Simulation summary

titanium(IV) oxide-II (space group Pbcn) / SCAN (remark: doubtful: it includes the strain energy of another functional's geometry) / energy of formation: -3.4 eV per atom [measured: TiO2 (rutile, P42/mnm): formation enthalpy -944 kJ/mol (298 K)]
zinc-blende ZnSe (space group F-43m) / PET-OMAD-S (machine-learned potential) / energy of formation: -0.7 eV per atom [measured: formation enthalpy -163 kJ/mol (stilleite)]
thortveitite-type dimanganese diphosphate (space group C2/m) / GGA-PBEsol (remark: not the ground state) / energy of formation: -2.0 eV per atom
orthorhombic Cd2Zn2SeTe3 (space group Pmm2) / WC / energy of formation: -0.3 eV per atom